Simulation summary

As2Ba3O8 [#166], phosphorus-on-oxygen substitution (2-fold site), 1 in 16; DFT-LDA; computed widest gap near the Fermi level 2.105 eV; computed gap between filled and empty levels 0.120 eV
AsIn3P2 [#6]; MS2; computed widest gap near the Fermi level 0.582 eV; computed gap between filled and empty levels 0.582 eV